DFT results

| Crystal | Space group | Method | Result |
|---|---|---|---|
| Na3RuBr7 (sodium ruthenium bromide) | Cm | r2SCAN+rVV10 | field gradient Vzz (Ru) 18.9 ×10²¹ V/m²; field gradient's asymmetry (Ru) 0.22; quadrupole coupling size (Ru) 210 MHz; highest NQR line (Ru) 62.5 MHz |
| Ni20Sn3B6 | Fm-3m | r2SCAN | plasma frequency 2.21 eV; rms Fermi velocity 1.75 ×10⁵ m/s; resistivity times mean free path 19.8 ×10⁻¹⁶ Ω m² |
| Cu3Ir3S8 (copper iridium sulfide) | R-3m | r2SCAN | resistivity times mean free path along worst axis 42.3 ×10⁻¹⁶ Ω m² |
| Nb2Ru2BiAs | Pm | r2SCAN | calculated band gap 0.5 eV |
| SrCu2P4 (strontium copper phosphide) | Fddd | r2SCAN | states at the Fermi level 0.12 per eV per atom |
| LiFeV(PO4)2(OH)2 | P1 | r2SCAN+U | electron density of states mass 5.9 m_e; effective density of conduction states at 300 K 3.6e+20 per cm³; distance to the next conduction band of its spin 0.14 eV; hole mass 9.0 m_e; hole density of states mass 7.0 m_e; effective density of valence states at 300 K 4.6e+20 per cm³ |
| Ba8AsP3I4 | R-3m | r2SCAN+rVV10 | field gradient Vzz (As) 3.11 ×10²¹ V/m²; field gradient's asymmetry (As) 0.00; quadrupole coupling size (As) 23.4 MHz; highest NQR line (As) 11.7 MHz; field gradient Vzz (P) 1.22 ×10²¹ V/m²; field gradient's asymmetry (P) 0.14 |
| YGa3 intermetallic | R-3m | r2SCAN | width of hyperbolic range 0.00 eV; mean interband ε2 from 800 to 2500 nm 62 |